Relaxed structures from a DFT study of Sb on S's site in free-standing monolayer 1T-ZrS2

They can include metastable forms and reference structures, such as a clean host or a free molecule. Learned potentials proposed many of the starting structures, and made any amorphous part.

A slab (S71SbZr36, charge +2, net moment 1 μB), relaxed in r2SCAN+rVV10:
108
Lattice="22.0701 0 0 -11.035 19.1132 0 0 0 19" pbc="T T F"
S 1.85 0.989 7.633
S -0.077 4.267 7.683
S 3.882 4.327 7.745
S 20.244 1.077 7.835
S 11.036 16.834 7.846
S -7.347 16.862 7.847
S 5.565 1.116 7.925
S 18.22 4.329 7.877
S -1.922 7.459 7.927
S 1.881 7.471 7.86
S 16.524 1.102 8.024
S 5.611 7.454 8.037
S -3.725 10.607 8.029
S -0.003 10.638 7.955
S 3.731 10.633 8.002
S 12.869 13.706 8.038
S -5.531 13.755 8.017
S -1.842 13.805 8.004
S 1.86 13.821 8.015
S 5.554 13.799 8.046
S -3.658 16.991 7.98
S 0.016 17.016 8.036
S 3.689 17.005 8.032
S 7.374 16.965 7.987
S 9.221 1.117 8.085
S 12.871 1.105 8.104
S 7.42 4.281 8.095
S 14.683 4.27 8.147
S 16.499 7.428 8.109
S 7.409 10.607 8.109
S 14.686 10.573 8.124
S 9.215 13.767 8.074
S 11.028 4.268 8.191
S 9.223 7.422 8.191
S 12.859 7.419 8.208
S 11.043 10.578 8.164
Zr 1.922 3.258 8.755
Zr 20.041 3.305 9.033
Zr 11.063 18.971 9.031
Zr -7.332 19.007 9.096
Zr 0.007 6.406 9.218
Zr 3.69 6.409 9.336
Zr 18.403 -0.001 9.351
Zr 5.583 3.238 9.371
Zr -1.825 9.572 9.387
Zr 1.847 9.577 9.36
Zr 0.01 12.751 9.428
Zr -5.486 15.891 9.401
Zr -1.825 15.924 9.437
Zr 12.889 15.854 9.374
Zr -3.67 19.096 9.422
Zr 16.492 3.175 9.541
Zr -3.698 6.441 9.489
Zr -5.526 9.572 9.543
Zr 5.522 9.568 9.49
Zr -7.347 12.723 9.518
Zr -3.663 12.732 9.453
Zr 7.357 12.731 9.523
Zr 3.687 12.752 9.459
Zr 1.846 15.926 9.472
Zr 5.522 15.933 9.454
Zr 9.182 15.892 9.465
Zr 0.004 19.105 9.508
Zr 3.681 19.101 9.48
Zr 9.21 3.174 9.626
Zr 12.858 3.188 9.599
Zr 7.369 6.402 9.604
Zr 14.707 6.376 9.634
Zr 12.876 9.547 9.638
Zr 9.204 9.557 9.62
Zr 11.037 12.716 9.561
Zr 11.037 6.373 9.673
S 1.799 5.152 10.543
S 3.366 2.078 10.629
S -9.187 18.114 10.639
S 18.571 2.172 10.743
S -1.747 5.185 10.678
S -5.622 18.085 10.743
S 9.339 18.166 10.72
S 0.021 8.416 10.76
S 3.631 8.446 10.834
S 7.245 2.104 10.904
S 5.413 5.264 10.868
S -3.611 8.489 10.919
S 1.836 11.647 10.854
S -5.484 11.698 10.949
S -1.816 11.659 10.865
S 5.5 11.685 10.934
S -7.355 14.911 10.867
S -3.687 14.88 10.872
S -0.002 14.858 10.886
S 3.697 14.874 10.901
S 7.38 14.909 10.923
S 11.07 14.926 10.894
S -1.881 18.042 10.897
S 1.858 18.041 10.928
S 5.6 18.084 10.867
S 11.03 2.084 11.021
S 14.757 2.093 10.985
S 16.627 5.293 10.968
S 7.307 8.505 11.014
S 14.754 8.506 11.045
S 9.188 11.71 11.01
S 12.894 11.715 11.009
S 9.155 5.294 11.062
S 12.892 5.286 11.075
S 11.03 8.508 11.084
Sb 0.95 1.994 11.367

A slab (S71SbZr36, net moment 1 μB), relaxed in r2SCAN+rVV10:
108
Lattice="22.0701 0 0 -11.035 19.1132 0 0 0 19" pbc="T T F"
S 1.837 1.061 7.771
S 5.529 1.063 7.801
S 9.199 1.068 7.825
S 12.862 1.071 7.822
S 16.536 1.063 7.802
S 20.212 1.051 7.764
S -0.002 4.245 7.77
S 3.752 4.288 7.772
S 7.386 4.258 7.824
S 11.042 4.26 7.846
S 14.703 4.26 7.844
S 18.357 4.269 7.808
S -1.858 7.43 7.834
S 1.848 7.443 7.795
S 9.216 7.443 7.848
S 5.542 7.452 7.82
S -0.009 10.618 7.824
S 3.687 10.619 7.819
S 7.373 10.617 7.841
S -1.852 13.798 7.837
S 1.833 13.797 7.821
S 5.519 13.791 7.817
S 9.202 13.787 7.839
S 11.036 16.948 7.806
S -7.367 16.978 7.836
S -3.684 16.985 7.828
S -0.01 16.99 7.823
S 3.666 16.984 7.805
S 7.349 16.976 7.799
S 12.884 7.442 7.871
S 16.557 7.432 7.872
S -3.693 10.615 7.857
S 11.049 10.62 7.868
S 14.715 10.619 7.879
S -5.528 13.794 7.858
S 12.878 13.807 7.869
Zr 1.88 3.213 9.116
Zr 20.202 3.176 9.149
Zr 3.693 0.013 9.243
Zr 0.021 6.381 9.235
Zr 3.691 6.377 9.248
Zr 1.846 9.559 9.248
Zr 5.509 15.919 9.239
Zr 3.666 19.11 9.241
Zr 11.015 19.096 9.15
Zr 7.36 0.005 9.257
Zr 11.032 0.001 9.267
Zr 5.524 3.191 9.251
Zr 9.196 3.19 9.275
Zr 12.874 3.186 9.28
Zr 16.548 3.17 9.264
Zr -3.672 6.366 9.308
Zr 7.367 6.376 9.267
Zr 11.041 6.373 9.299
Zr 14.717 6.366 9.307
Zr -5.517 9.553 9.317
Zr -1.837 9.553 9.27
Zr 5.524 9.557 9.271
Zr 9.2 9.56 9.296
Zr 12.876 9.558 9.321
Zr -7.36 12.744 9.317
Zr -3.68 12.742 9.294
Zr -0.002 12.74 9.267
Zr 3.678 12.74 9.263
Zr 7.359 12.744 9.275
Zr 11.031 12.748 9.302
Zr -9.2 15.934 9.303
Zr -5.521 15.932 9.273
Zr -1.843 15.927 9.269
Zr 1.833 15.924 9.254
Zr 9.181 15.935 9.261
Zr 7.332 19.1 9.251
S 3.68 2.129 10.656
S 7.356 2.123 10.702
S 11.035 2.118 10.714
S 14.714 2.106 10.704
S 18.398 2.108 10.664
S -1.794 5.248 10.679
S 1.843 5.312 10.65
S 5.518 5.312 10.695
S 9.192 5.309 10.723
S 12.875 5.299 10.738
S 16.563 5.287 10.729
S -3.658 8.485 10.738
S 0.012 8.482 10.691
S 3.677 8.496 10.696
S 7.354 8.494 10.72
S 11.031 8.494 10.746
S -5.511 11.684 10.749
S -1.831 11.675 10.718
S 1.839 11.674 10.7
S 5.512 11.683 10.709
S 9.188 11.687 10.733
S -7.357 14.887 10.738
S -3.68 14.875 10.719
S 0 14.866 10.704
S 3.676 14.867 10.693
S 7.342 14.874 10.7
S 11.021 14.884 10.725
S 1.84 18.047 10.695
S 5.507 18.044 10.684
S -9.229 18.117 10.681
S -5.525 18.067 10.697
S -1.844 18.054 10.704
S 9.183 18.062 10.663
S 14.719 8.489 10.755
S 12.87 11.688 10.753
Sb 0.069 2.159 11.236

A slab (S71SbZr36, net moment 1 μB), relaxed in r2SCAN+rVV10:
108
Lattice="22.0701 0 0 -11.035 19.1132 0 0 0 19" pbc="T T F"
S 1.834 1.066 7.764
S 5.523 1.08 7.828
S 16.544 1.08 7.843
S 20.224 1.068 7.778
S -0.008 4.269 7.772
S 3.721 4.273 7.8
S 18.362 4.264 7.827
S -1.853 7.444 7.817
S 1.843 7.449 7.801
S 5.536 7.439 7.836
S -3.693 10.621 7.83
S -0.005 10.63 7.812
S 3.688 10.625 7.819
S 7.365 10.605 7.839
S 11.038 10.595 7.846
S 14.708 10.603 7.849
S -5.523 13.797 7.825
S -1.846 13.811 7.825
S 1.839 13.812 7.823
S 5.517 13.798 7.819
S 9.19 13.772 7.814
S 12.879 13.775 7.82
S 11.032 16.907 7.765
S -7.356 16.978 7.795
S -3.678 16.997 7.824
S -0.003 17.003 7.837
S 3.672 16.998 7.826
S 7.346 16.982 7.796
S 9.198 1.076 7.855
S 12.87 1.077 7.86
S 7.357 4.244 7.866
S 11.037 4.246 7.88
S 14.719 4.243 7.88
S 9.203 7.42 7.866
S 12.874 7.419 7.875
S 16.541 7.43 7.858
Zr 1.847 3.218 9.138
Zr 11.028 19.065 9.114
Zr -1.846 3.207 9.172
Zr 1.842 9.568 9.243
Zr 9.194 15.92 9.24
Zr 12.868 15.918 9.246
Zr -7.362 19.099 9.227
Zr 7.355 19.092 9.248
Zr 7.35 0.001 9.268
Zr 11.033 0.002 9.294
Zr 14.715 -0.002 9.274
Zr 5.51 3.188 9.301
Zr 9.191 3.188 9.315
Zr 12.875 3.187 9.321
Zr 16.557 3.181 9.32
Zr -3.665 6.379 9.286
Zr 0.005 6.399 9.259
Zr 3.667 6.382 9.258
Zr 7.351 6.373 9.298
Zr 11.035 6.37 9.323
Zr 14.719 6.371 9.316
Zr -5.518 9.555 9.289
Zr -1.842 9.567 9.251
Zr 5.517 9.556 9.274
Zr 9.193 9.553 9.293
Zr 12.875 9.552 9.301
Zr -3.682 12.744 9.271
Zr -0.002 12.75 9.258
Zr 3.679 12.744 9.265
Zr 7.359 12.74 9.266
Zr 11.032 12.732 9.262
Zr 14.708 12.739 9.276
Zr -5.522 15.924 9.251
Zr -1.843 15.931 9.268
Zr 1.837 15.93 9.268
Zr 5.516 15.92 9.25
S -9.204 18.055 10.648
S 3.603 2.119 10.674
S 7.335 2.114 10.734
S 11.031 2.116 10.749
S 14.727 2.109 10.746
S 18.462 2.113 10.693
S -1.815 5.305 10.68
S 1.829 5.318 10.661
S 5.495 5.314 10.723
S 16.573 5.31 10.743
S -3.663 8.504 10.717
S 0.003 8.507 10.692
S 3.666 8.504 10.7
S 7.347 8.499 10.732
S 11.032 8.5 10.746
S 14.72 8.5 10.744
S -5.515 11.687 10.717
S -1.837 11.685 10.701
S 1.835 11.683 10.696
S 5.512 11.684 10.707
S 9.195 11.685 10.717
S 12.87 11.686 10.722
S -7.361 14.872 10.698
S -3.687 14.873 10.703
S -0.003 14.868 10.706
S 3.681 14.869 10.701
S 7.355 14.866 10.693
S 11.032 14.866 10.689
S -1.852 18.049 10.717
S 1.843 18.047 10.719
S 5.53 18.045 10.698
S 9.195 18.039 10.65
S -5.541 18.053 10.689
S 9.185 5.309 10.752
S 12.878 5.307 10.76
Sb 0.035 2.042 11.236

A slab (S71SbZr36, net moment 3 μB), relaxed in r2SCAN+rVV10:
108
Lattice="22.0701 0 0 -11.035 19.1132 0 0 0 19" pbc="T T F"
S 1.858 1.051 7.72
S 20.214 1.053 7.723
S 0 4.269 7.721
S 3.774 4.303 7.782
S 18.3 4.303 7.784
S 11.037 16.883 7.785
S 5.55 1.082 7.856
S 9.208 1.082 7.921
S 12.865 1.082 7.921
S 16.523 1.082 7.856
S 7.381 4.267 7.936
S 14.693 4.267 7.937
S 5.546 7.444 7.937
S 16.527 7.443 7.938
S -1.871 7.451 7.857
S 1.873 7.451 7.856
S -3.699 10.619 7.922
S 0.002 10.625 7.886
S 3.703 10.619 7.922
S -5.528 13.785 7.923
S -1.844 13.801 7.911
S 1.847 13.801 7.911
S 5.531 13.786 7.923
S 9.202 13.776 7.939
S 12.87 13.777 7.94
S -7.357 16.953 7.857
S -3.672 16.988 7.886
S 0.002 16.998 7.911
S 3.676 16.988 7.886
S 7.359 16.954 7.857
S 11.037 4.267 7.958
S 9.206 7.439 7.985
S 12.866 7.439 7.986
S 7.374 10.61 7.959
S 11.036 10.61 7.987
S 14.699 10.61 7.959
Zr 1.92 3.233 9.019
Zr 20.15 3.233 9.027
Zr 11.037 19.022 9.026
Zr 0.002 6.389 9.229
Zr -7.341 19.106 9.23
Zr 7.344 19.106 9.231
Zr 5.542 3.181 9.339
Zr 16.526 3.182 9.339
Zr -3.685 6.397 9.344
Zr 3.69 6.396 9.341
Zr -1.837 9.565 9.324
Zr 1.84 9.565 9.324
Zr 0.001 12.746 9.346
Zr -9.178 15.909 9.344
Zr -5.51 15.926 9.324
Zr -1.836 15.927 9.345
Zr 1.838 15.927 9.344
Zr 5.512 15.925 9.325
Zr 9.18 15.909 9.341
Zr -3.67 19.11 9.324
Zr 3.673 19.11 9.324
Zr 11.037 0 9.361
Zr 9.202 3.189 9.39
Zr 12.868 3.189 9.391
Zr 7.364 6.375 9.407
Zr 11.037 6.375 9.434
Zr 14.71 6.376 9.409
Zr -5.522 9.562 9.391
Zr 5.525 9.562 9.392
Zr 9.199 9.556 9.435
Zr 12.872 9.556 9.436
Zr -7.354 12.736 9.393
Zr -3.676 12.744 9.362
Zr 3.678 12.744 9.362
Zr 7.357 12.736 9.393
Zr 11.036 12.737 9.411
S 3.577 2.135 10.648
S 1.797 5.215 10.648
S 18.494 2.135 10.65
S -1.795 5.217 10.65
S 0.002 8.447 10.734
S -9.254 18.137 10.651
S -5.558 18.077 10.734
S 5.561 18.077 10.735
S 9.257 18.136 10.651
S 7.327 2.111 10.801
S 11.037 2.11 10.823
S 14.746 2.111 10.801
S 5.484 5.29 10.793
S 16.588 5.289 10.795
S -3.649 8.476 10.802
S 3.652 8.475 10.802
S -5.504 11.688 10.824
S -1.831 11.668 10.786
S 1.834 11.668 10.786
S 5.507 11.688 10.825
S -7.358 14.901 10.803
S -3.685 14.879 10.786
S 0.001 14.867 10.793
S 3.688 14.879 10.786
S 7.362 14.901 10.803
S 11.036 14.907 10.796
S -1.852 18.053 10.785
S 1.855 18.053 10.785
S 9.185 5.296 10.853
S 12.888 5.296 10.853
S 7.34 8.491 10.854
S 11.037 8.495 10.885
S 14.733 8.492 10.854
S 9.191 11.699 10.855
S 12.882 11.698 10.855
Sb 0.009 2.125 11.28

A slab (S71SbZr36, charge +1, net moment 2 μB), relaxed in r2SCAN+rVV10:
108
Lattice="22.0701 0 0 -11.035 19.1132 0 0 0 19" pbc="T T F"
S 1.855 1.054 7.72
S 20.215 1.055 7.719
S -0.001 4.265 7.725
S 3.782 4.308 7.817
S 18.286 4.309 7.814
S 11.035 16.866 7.808
S 5.55 1.09 7.873
S 9.206 1.091 7.945
S 12.861 1.092 7.943
S 16.517 1.089 7.869
S -1.881 7.449 7.875
S 1.879 7.448 7.875
S -3.712 10.613 7.947
S -0.001 10.621 7.902
S 3.71 10.612 7.946
S -5.538 13.777 7.945
S -1.85 13.797 7.919
S 1.847 13.797 7.918
S 5.536 13.777 7.942
S -7.363 16.947 7.87
S 7.361 16.946 7.866
S -3.677 16.988 7.901
S -0.002 17 7.917
S 3.673 16.987 7.897
S 7.381 4.272 7.981
S 11.034 4.275 8.016
S 14.686 4.273 7.98
S 5.55 7.441 7.982
S 9.207 7.439 8.05
S 12.86 7.439 8.05
S 16.517 7.442 7.981
S 7.379 10.602 8.015
S 11.034 10.601 8.048
S 14.689 10.603 8.016
S 9.204 13.766 7.975
S 12.865 13.766 7.976
Zr 1.914 3.232 9.02
Zr 20.148 3.231 9.023
Zr 11.035 19.023 9.013
Zr 0.001 6.392 9.236
Zr -7.34 19.103 9.233
Zr 7.336 19.101 9.226
Zr -1.839 9.566 9.338
Zr 1.837 9.566 9.336
Zr -0.001 12.746 9.348
Zr -5.509 15.923 9.335
Zr -1.837 15.925 9.346
Zr 1.834 15.925 9.346
Zr 5.507 15.922 9.329
Zr -3.67 19.106 9.338
Zr 3.669 19.106 9.332
Zr 5.539 3.177 9.371
Zr 9.2 3.187 9.431
Zr 12.866 3.186 9.431
Zr 16.525 3.181 9.369
Zr -3.688 6.396 9.371
Zr 3.689 6.395 9.375
Zr 5.522 9.562 9.433
Zr 16.546 9.561 9.433
Zr -3.678 12.742 9.378
Zr 3.675 12.742 9.376
Zr 7.355 12.736 9.428
Zr 14.714 12.736 9.431
Zr -9.18 15.909 9.361
Zr 9.179 15.909 9.364
Zr -0.001 19.111 9.375
Zr 7.362 6.373 9.463
Zr 11.034 6.373 9.501
Zr 14.706 6.374 9.463
Zr 9.197 9.555 9.5
Zr 12.871 9.556 9.5
Zr 11.033 12.737 9.458
S 9.255 18.144 10.648
S 3.565 2.126 10.657
S 18.502 2.127 10.653
S -1.79 5.208 10.657
S 1.785 5.208 10.658
S -0.001 8.447 10.744
S -9.259 18.145 10.651
S -5.561 18.074 10.741
S 5.559 18.074 10.736
S 7.322 2.098 10.82
S 14.746 2.098 10.817
S 5.471 5.282 10.832
S 16.597 5.281 10.83
S -3.642 8.477 10.822
S 3.64 8.478 10.822
S -1.829 11.67 10.795
S 1.827 11.67 10.794
S -7.356 14.907 10.816
S -3.683 14.881 10.794
S -0.001 14.866 10.788
S 3.682 14.882 10.791
S 7.352 14.907 10.814
S 11.034 14.919 10.824
S -1.854 18.046 10.794
S 1.854 18.046 10.792
S 11.034 2.099 10.854
S 9.179 5.286 10.906
S 12.889 5.286 10.906
S 7.33 8.491 10.906
S 11.034 8.494 10.942
S 14.738 8.491 10.906
S -5.499 11.692 10.856
S 5.497 11.693 10.854
S 9.184 11.705 10.903
S 12.883 11.705 10.904
Sb 0.002 2.116 11.281

A slab (S71SbZr36, charge +1), relaxed in r2SCAN+rVV10:
108
Lattice="22.0701 0 0 -11.035 19.1132 0 0 0 19" pbc="T T F"
S 1.905 1.113 7.689
S 20.154 1.134 7.733
S 5.615 1.094 7.834
S 11.091 16.815 7.803
S 7.325 16.943 7.824
S 16.488 1.123 7.923
S -0.001 4.225 7.939
S 3.781 4.316 7.883
S 3.643 16.979 7.919
S 9.224 1.083 7.973
S 12.855 1.106 7.987
S 7.458 4.305 7.968
S 18.293 4.331 7.957
S 1.84 7.421 8.01
S 5.544 7.443 8.023
S 3.679 10.584 8.021
S 5.513 13.746 7.954
S 9.232 13.712 8.001
S 1.815 13.767 7.997
S -7.392 16.937 7.989
S -3.684 16.964 7.99
S -0.018 16.983 7.981
S 11.084 4.299 8.064
S 14.717 4.3 8.093
S -1.876 7.424 8.089
S 9.252 7.462 8.092
S -3.712 10.601 8.14
S -0.022 10.591 8.054
S 7.391 10.58 8.054
S -5.556 13.764 8.123
S -1.869 13.769 8.051
S 12.89 13.79 8.138
S 16.549 7.449 8.171
S 12.905 7.469 8.177
S 11.079 10.621 8.159
S 14.71 10.637 8.209
Zr 10.995 19.062 8.85
Zr 3.77 0.058 9.162
Zr 1.933 3.19 9.19
Zr 20.072 3.249 9.169
Zr 7.321 19.068 9.249
Zr 5.547 3.214 9.313
Zr 5.494 15.901 9.32
Zr 9.161 15.93 9.298
Zr 7.4 0.012 9.397
Zr 11.048 0 9.421
Zr 9.197 3.193 9.446
Zr 0.028 6.351 9.44
Zr 3.671 12.723 9.431
Zr 7.353 12.743 9.432
Zr -1.84 15.925 9.437
Zr 1.826 15.915 9.399
Zr 3.667 19.094 9.352
Zr 12.852 3.188 9.498
Zr 16.493 3.156 9.497
Zr 3.715 6.377 9.451
Zr 7.386 6.379 9.47
Zr 1.844 9.539 9.466
Zr -1.827 9.554 9.523
Zr 5.53 9.557 9.478
Zr 0 12.734 9.479
Zr -3.675 12.751 9.545
Zr 12.84 15.897 9.46
Zr -5.512 15.951 9.456
Zr -3.686 6.412 9.592
Zr 11.049 6.376 9.569
Zr 14.713 6.369 9.617
Zr -5.527 9.572 9.627
Zr 9.199 9.556 9.557
Zr 11.01 12.738 9.581
Zr 12.873 9.563 9.655
Zr -7.35 12.756 9.658
S 9.223 18.099 10.571
S 3.768 2.082 10.693
S 18.495 2.07 10.736
S 5.552 18.044 10.747
S -9.345 18.448 10.711
S 7.355 2.12 10.827
S -1.793 5.139 10.84
S 1.849 5.186 10.797
S 3.698 14.881 10.82
S 7.352 14.913 10.79
S 1.858 18.041 10.833
S -5.57 18.134 10.776
S 11.036 2.096 10.898
S 14.729 2.059 10.895
S 5.526 5.266 10.854
S 9.18 5.286 10.938
S 0.027 8.434 10.916
S 3.681 8.464 10.905
S 7.341 8.484 10.945
S 1.851 11.669 10.897
S 5.511 11.693 10.886
S -3.682 14.916 10.921
S 0.01 14.879 10.878
S 10.981 14.973 10.885
S -1.846 18.064 10.858
S 16.58 5.248 10.987
S 12.87 5.27 11.004
S -3.636 8.477 11.026
S 11.011 8.489 11.035
S -1.816 11.68 10.956
S 9.15 11.715 10.968
S -7.393 14.982 10.957
S 14.728 8.487 11.073
S -5.492 11.708 11.052
S 12.848 11.721 11.061
Sb 0.482 1.537 11.311

A slab (S71SbZr36, charge +1, net moment 2 μB), relaxed in HSE06:
108
Lattice="22.0655 0 0 -11.0328 19.1093 0 0 0 19" pbc="T T F"
S 1.855 1.056 7.712
S 20.212 1.057 7.713
S 0.001 4.264 7.72
S 3.78 4.305 7.801
S 18.287 4.306 7.801
S 11.034 16.868 7.791
S 5.552 1.086 7.859
S 9.206 1.086 7.928
S 12.86 1.087 7.928
S 16.515 1.087 7.859
S -1.875 7.447 7.865
S 1.876 7.447 7.864
S -3.704 10.613 7.93
S 0 10.621 7.896
S 3.705 10.613 7.929
S -5.531 13.778 7.927
S -1.845 13.797 7.914
S 1.846 13.797 7.913
S 5.532 13.778 7.926
S 9.201 13.769 7.947
S 12.866 13.769 7.948
S -7.357 16.945 7.856
S 7.359 16.946 7.855
S -3.671 16.983 7.892
S 0 16.994 7.914
S 3.672 16.983 7.891
S 7.379 4.268 7.953
S 11.034 4.269 7.982
S 14.688 4.268 7.953
S 5.546 7.44 7.954
S 9.205 7.437 8.008
S 12.862 7.437 8.008
S 16.521 7.44 7.955
S 7.375 10.603 7.98
S 11.034 10.602 8.006
S 14.692 10.604 7.981
Zr 1.92 3.232 9.008
Zr 20.144 3.232 9.008
Zr 11.033 19.016 8.998
Zr 0.001 6.39 9.225
Zr -7.337 19.099 9.215
Zr 7.338 19.099 9.214
Zr 5.543 3.179 9.345
Zr 16.522 3.18 9.345
Zr -3.686 6.396 9.349
Zr 3.689 6.396 9.347
Zr -1.837 9.564 9.319
Zr 1.839 9.564 9.319
Zr 0.001 12.743 9.34
Zr -9.176 15.904 9.337
Zr -5.507 15.92 9.314
Zr -1.835 15.922 9.338
Zr 1.836 15.922 9.338
Zr 5.508 15.92 9.312
Zr 9.177 15.904 9.337
Zr -3.669 19.104 9.316
Zr 3.67 19.103 9.314
Zr 11.034 -0.001 9.357
Zr 9.201 3.188 9.396
Zr 12.865 3.187 9.396
Zr 7.362 6.373 9.42
Zr 11.034 6.372 9.449
Zr 14.705 6.373 9.421
Zr 5.524 9.559 9.397
Zr 9.197 9.553 9.448
Zr 12.87 9.553 9.449
Zr 16.543 9.559 9.398
Zr -3.676 12.74 9.358
Zr 3.677 12.74 9.356
Zr 7.355 12.732 9.393
Zr 11.033 12.733 9.415
Zr 14.712 12.732 9.394
S 3.57 2.129 10.629
S 18.497 2.129 10.629
S -1.791 5.208 10.633
S 1.792 5.208 10.633
S -9.256 18.139 10.623
S 9.257 18.138 10.623
S 0.001 8.445 10.721
S -5.559 18.072 10.714
S 5.56 18.072 10.713
S 7.325 2.104 10.786
S 11.034 2.107 10.817
S 14.742 2.103 10.785
S 5.477 5.284 10.792
S 16.589 5.284 10.793
S -3.646 8.476 10.789
S 3.647 8.475 10.788
S -5.503 11.687 10.817
S -1.831 11.666 10.772
S 1.832 11.666 10.771
S 5.504 11.687 10.816
S -7.356 14.9 10.782
S -3.686 14.877 10.77
S 0.001 14.863 10.772
S 3.687 14.877 10.768
S 7.357 14.9 10.781
S 11.033 14.91 10.784
S -1.854 18.047 10.771
S 1.856 18.047 10.77
S 9.182 5.291 10.855
S 12.884 5.291 10.855
S 7.336 8.491 10.855
S 11.033 8.493 10.883
S 14.731 8.49 10.856
S 9.187 11.698 10.852
S 12.879 11.698 10.852
Sb 0.002 2.115 11.288

A slab (S71SbZr36, charge +1), relaxed in HSE06:
108
Lattice="22.0655 0 0 -11.0328 19.1093 0 0 0 19" pbc="T T F"
S 1.902 1.122 7.688
S 20.153 1.134 7.726
S 5.608 1.093 7.815
S 11.09 16.819 7.79
S 7.323 16.942 7.804
S 9.221 1.08 7.94
S 16.489 1.119 7.899
S 0.004 4.219 7.941
S 3.774 4.315 7.878
S 7.455 4.304 7.94
S 18.291 4.33 7.935
S 5.51 13.742 7.93
S -0.018 16.976 7.949
S 3.643 16.972 7.892
S 12.854 1.101 7.954
S 11.08 4.295 8.027
S 1.839 7.416 8.002
S 5.538 7.439 8.005
S -0.019 10.585 8.033
S 3.676 10.579 8.002
S 7.384 10.577 8.026
S 9.229 13.709 7.974
S -1.867 13.764 8.019
S 1.815 13.761 7.971
S -7.397 16.939 7.972
S -3.686 16.959 7.959
S 14.715 4.297 8.059
S -1.873 7.417 8.073
S 16.549 7.443 8.139
S 9.246 7.459 8.058
S 12.903 7.465 8.137
S -3.708 10.596 8.108
S 11.074 10.62 8.124
S -5.557 13.762 8.091
S 12.885 13.787 8.107
S 14.707 10.635 8.171
Zr 10.994 19.063 8.849
Zr 3.765 0.061 9.147
Zr 1.934 3.189 9.201
Zr 20.06 3.25 9.151
Zr 7.321 19.064 9.226
Zr 5.545 3.212 9.285
Zr 5.492 15.896 9.29
Zr 9.158 15.925 9.266
Zr 3.665 19.088 9.317
Zr 7.398 0.012 9.359
Zr 9.195 3.191 9.407
Zr 0.027 6.35 9.425
Zr 3.715 6.376 9.435
Zr 7.384 6.376 9.438
Zr 1.844 9.537 9.446
Zr 5.529 9.554 9.45
Zr -0.001 12.73 9.446
Zr 3.67 12.719 9.401
Zr 7.351 12.739 9.398
Zr -5.51 15.948 9.422
Zr -1.84 15.92 9.397
Zr 1.825 15.909 9.362
Zr 12.838 15.88 9.428
Zr 0.012 19.107 9.38
Zr 12.848 3.185 9.453
Zr 16.484 3.154 9.459
Zr 11.046 6.374 9.523
Zr -1.827 9.551 9.492
Zr 9.196 9.551 9.516
Zr -3.675 12.747 9.502
Zr 11.005 12.731 9.545
Zr -3.689 6.411 9.566
Zr 14.708 6.368 9.574
Zr 12.87 9.559 9.608
Zr 16.538 9.568 9.581
Zr -7.346 12.749 9.617
S 9.217 18.086 10.543
S 3.785 2.083 10.672
S 18.48 2.071 10.705
S 5.547 18.039 10.71
S -5.562 18.126 10.739
S -9.342 18.453 10.689
S 7.361 2.117 10.785
S 11.036 2.095 10.849
S -1.8 5.139 10.813
S 1.851 5.194 10.784
S 5.532 5.265 10.822
S 5.51 11.691 10.849
S 0.007 14.876 10.835
S 3.694 14.877 10.781
S 7.349 14.907 10.751
S 10.977 14.964 10.845
S 1.855 18.037 10.788
S -1.844 18.058 10.811
S 14.722 2.058 10.85
S 16.569 5.246 10.945
S 9.183 5.283 10.891
S 0.023 8.437 10.888
S 3.683 8.466 10.876
S 7.344 8.482 10.904
S -1.82 11.678 10.914
S 1.849 11.669 10.862
S 9.148 11.709 10.924
S -3.681 14.91 10.875
S -7.391 14.972 10.915
S 12.866 5.268 10.952
S -3.642 8.478 10.985
S 11.011 8.485 10.983
S 14.723 8.485 11.02
S -5.491 11.702 11.003
S 12.846 11.713 11.012
Sb 0.492 1.535 11.312
